Compound & System & Method & Remark & Result \\
\hline
c-Si & substitutional zinc impurity adjacent to an interstitial nickel atom (Zn_Si–Ni_i), charge 0, spin 1, about C3v symmetry, nucleus: Si with 4 Si at 2.35 to 2.37 Å, 4.3 Å from the atom with the most spin, mean of 6 alike & DD-PBE0 on HSE06 geometries & the ground state is unsure; the isotropic part lacks core polarization & isotropic ²⁹Si hyperfine parameter A_iso -3.96 MHz; ²⁹Si anisotropic HFCC A_aniso (A∥ = A_iso + 2A_aniso) -1.37 MHz \\
amorphous oxide of Ga and Zn in the atomic ratio 2:1 & O atom (bonded to 1 Ga and 2 Zn; 3.73 Å from the defect) at an O vacancy (charge 0; the missing O was bonded to 2 Ga and 1 Zn; nearest metals Ga at 1.6 Å, Zn at 1.8 Å, Ga at 2.3 Å, Ga at 2.5 Å and Zn at 3.4 Å) & HSE06 on r2SCAN geometries & such values missed their lab check; a learned potential made the glass & ¹⁷O quadrupole coupling C_Q (eQV_zz/h) 4.19 MHz \\
reaction AlH3(N(CH3)3)* → AlH3* + N(CH3)3* on Al-terminated Al3Ti(110) precovered with 17.9 Ti per nm² & lateral cell area: 1.4 nm² & rev-vdW-DF2 & the surface itself rearranges; the program warned about an electronic state; further bonds break past the saddle & transition-state Al–N bond length for the bond being broken 3.67 Å; modulus of the imaginary harmonic frequency of the transition structure on a rigid slab 46 cm^-1; net Bader charge of the adsorbate at the transition state -1.70 e; ZPE(TS) − ZPE(reactant state) -0.09 eV \\
amorphous oxide of In and Zn in the atomic ratio 1:3 & O atom (bonded to 1 In and 2 Zn; to 1 In and 3 Zn without the defect; 2.67 Å from the defect) at interstitial H (charge +1; as a hydroxyl; nearest metals Zn at 2.4 Å, Zn at 2.4 Å, Zn at 2.5 Å, Zn at 2.5 Å and In at 3.0 Å) & LAK on r2SCAN geometries & such values missed their lab check; a learned potential made the glass; includes a lasting rearrangement of the glass; the sign means little, as η is near 1 & ¹⁷O quadrupole coupling C_Q (eQV_zz/h) -3.32 MHz \\
amorphous oxide of In and Zn in the atomic ratio 2:1 & In atom (neighbours O at 2.05, 2.08 and 2.13 Å; nearest metal Zn at 3.13 Å; 3.08 Å from the defect) with the most spin in its sphere at an O vacancy holding one H (charge 0; as H on metal; the missing O was bonded to 2 In and 2 Zn; nearest metals Zn at 1.8 Å, Zn at 2.1 Å, In at 2.5 Å, In at 2.8 Å and In at 3.1 Å) & LAK on r2SCAN geometries & not checked against measurements; a learned potential made the glass; it may ionize in a larger cell; the isotropic part lacks core polarization; this form is never the stable one in HSE06 & isotropic hyperfine parameter a for In-115 4256 MHz; ¹¹⁵In hyperfine coupling tensor principal component (smallest in magnitude) 4165 MHz; A_mid(¹¹⁵In) (hyperfine principal value of intermediate magnitude) 4168 MHz; ¹¹⁵In hyperfine coupling tensor principal component (largest in magnitude) 4437 MHz \\
wurtzite-type ZnO containing Ce at 4.17% of cation sites and charge-balancing cation vacancies at 4.17% of cation sites & cell and ions relaxed to zero stress, single Zn44Ce2O48 SQS cell & r2SCAN+rVV10 & not checked against measurements & a-axis lattice parameter 3.217 Å; unit-cell parameter c 5.230 Å \\
Ga at the Mo(110)/α-quartz SiO2(0001) coincidence interface with O-terminated SiO2 & 1 solute per 1.19 nm², 17:6 surface unit cell match, twist angle 4.7°, SiO2 strain -0.9% and -4.3% & RPBE & the same calculation in r2SCAN missed its lab check; an idealized interface, with no sites tried inside the SiO2; the partner has distorted; the conductor would break within itself first; the fracture surfaces are metastable; the bare oxygen-rich face may have a lower form & Rice-Wang strengthening energy per solute atom (positive = strengthening, negative = embrittling), solute remaining on the Mo surface -2.09 eV \\
amorphous In-Zn oxide (In:Zn = 5:1) & O atom (neighbours In at 2.07 Å (which has 5 O), In at 2.07 Å (6 O), In at 2.26 Å (6 O), In at 2.48 Å (6 O); 2.74 Å from the defect) at an O vacancy (charge +2; the missing O was bonded to 1 In and 2 Zn; nearest metals In at 2.2 Å, Zn at 2.3 Å, Zn at 2.5 Å, In at 3.2 Å and In at 3.7 Å) & r²SCAN & such values missed their lab check; a learned potential made the glass & ¹⁷O quadrupole coupling C_Q (eQV_zz/h) 3.41 MHz; electric-field-gradient (EFG) asymmetry η 0.61 \\